Simulation summary

formula & symmetry & functional & remark & highest Γ-point phonon frequency [cm^-1] \\
\hline
Mo2 Nb1 & I4/mmm & revTPSS & without LO-TO splitting & 269 \\